DFT results

OH-terminated amorphous SiO2 (4.1 OH nm⁻²), triisobutylaluminium adsorbed, slab cell with a surface area of 1.45 nm² by HSE06-D3(BJ)//r2SCAN+rVV10 (remark: not checked against measurements; one patch of a glass that a learned potential made; the slab has a lower form) => adsorption energy for molecular (undissociated) adsorption, negative if favourable -1.55 eV